First-principles data

Formula  Space group  System  Theory  Remark  Result
ZnSe  R3m  -  r²SCAN  signs depend on the cell's orientation  piezoelectric stress coefficient (e15) -0.03 C/m²; piezoelectric stress coefficient (e22) 0.00 C/m²; piezoelectric stress coefficient (e31) -0.05 C/m²; piezoelectric stress coefficient (e33) 0.01 C/m²
La2ScInO6  P21/c  at a temperature of 600 K  r²SCAN  -  lattice thermal conductivity within one 100 nm grain (a) 1.9 W/(m K); lattice thermal conductivity within one 100 nm grain (b) 1.7 W/(m K); lattice thermal conductivity within one 100 nm grain (c) 1.8 W/(m K)
Zn2CoTeO6  C2/c  -  r2SCAN+U  without LO-TO splitting  top optical phonon 726 cm⁻¹
NdPdAs  P63/mmc  -  r²SCAN  -  superconducting temperature at other mu star without 4f moments (0.10) 0.00 K; superconducting temperature at other mu star without 4f moments (0.16) 0.00 K
BiInTe3  P21/m  -  r2SCAN + SOC  The undoped crystal's own electrons and holes change the coefficient by 10 μV/K or more up to 10¹⁹ per cm³ at 300 K, up to 10²⁰ at 600 K and up to 10²⁰ at 900 K, and the second set's often at heavier doping and lower temperature too. Those values, of which some even have their sign reversed, hang on the gap, and on giving electrons and holes the same relaxation time. r2SCAN usually makes a gap too narrow. HSE06 gives these bands a gap of 0.24 eV  undoped conductivity over relaxation time (300 K) 0.22 ×10¹⁸ per Ω m s; undoped conductivity over relaxation time (600 K) 1.8 ×10¹⁸ per Ω m s; undoped conductivity over relaxation time (900 K) 4.1 ×10¹⁸ per Ω m s
ordered Mg0.2Cd0.8Se  I-4  at a temperature of 300 K  r2SCAN+rVV10  -  frequency below which heat is carried in 100 nm grains (50%) 30 cm-1; frequency below which heat is carried in 100 nm grains (90%) 85 cm-1
orthorhombic CaSiN2  -  -  HSE  -  electronic permittivity 4.42; refractive index 2.10; birefringence 0.013; reflectance below the gap 0.126; electronic polarisability 6.14 Å³ per formula unit
FeTa2F12  P-1  -  r2SCAN+U+rVV10  -  energy above hull 0.0 meV/atom; density 5.36 g/cm³; formation energy with spin-orbit coupling -3.306 eV/atom
LiNbO3-type MnTiO3  -  at a temperature of 300 K  r2SCAN+U  -  median free path (heat carriers) 39 nm; median speed (heat carriers) 3.9 km/s; median lifetime (heat carriers) 7.8 ps
Er2OS2  P21/c  at a temperature of 300 K  r²SCAN  -  lattice thermal conductivity within one 100 nm grain (a) 2.2 W/(m K); lattice thermal conductivity within one 100 nm grain (b) 2.8 W/(m K); lattice thermal conductivity within one 100 nm grain (c) 2.5 W/(m K)
Y3Ag3TeS8  R-3m  n-type carriers  HSE06 + SOC  -  Seebeck coefficient at 600 K (doping 1e+18 per cm³) -605 μV/K; Seebeck coefficient at 600 K (doping 1e+19 per cm³) -407 μV/K; Seebeck coefficient at 600 K (doping 1e+20 per cm³) -216 μV/K; Seebeck coefficient at 600 K (doping 1e+21 per cm³) -56 μV/K
ordered Mg0.5Hg0.5S  Pmc21  at a temperature of 300 K  r²SCAN  -  cubic forces at classical thermal displacements percent of harmonic 26; four phonon percent of heat carrying phonons scattering 28; tunnelling percent of conductivity 7